CaPdIn2(001) surface (space group Cmcm), 11.6 Å thick film
functional: r2SCAN
density of states within about 0.2 eV of the Fermi level: 0.519 states/eV per atom

Ba4In2O(001) surface (space group I4_1/amd), 7.6 Å thick film
functional: r2SCAN
density of states within about 0.2 eV of the Fermi level: 0.951 states/eV per atom

Ta2W3(101) surface (space group P4/mmm), 12.5 Å thick film
functional: HSE06
density of states within about 0.2 eV of the Fermi level: 0.592 states/eV per atom

CaNiPN (space group P4/nmm), (100) surface, 7.2 Å film
functional: r²SCAN+rVV10
density of states within about 0.2 eV of the Fermi level: 0.408 states/eV per atom